Computed values

We ran r²SCAN on ScHfGe4 (scandium hafnium germanide) (space group Amm2, orthorhombic) and found that its volume is 18.1 Å3/atom.

We ran r²SCAN on Ca4CoNi2C5 (calcium cobalt nickel carbide) (space group C2/m, monoclinic) and found that its volume is 15.6 Å3/atom.